Calculated properties

| Compound | Space group | System | Method | Ionization potential [eV] |
|---|---|---|---|---|
| CsIrS2 | #194 | (11-20) facet, 9.4 Å film | r2SCAN+D3(BJ) | 2.97 |
| KInSbH | R3m | (11-20) surface, 6.8 Å film | r2SCAN+D3(BJ) | 3.94 |
| GaAl3N2P2 | P3m1 | (11-20) surface, 8.7 Å film | DFT-HSE06 | 5.54 |
| Be3N2 | P63/mmc | (10-10) surface, 4.9 Å film | DFT (LDA) | 5.02 |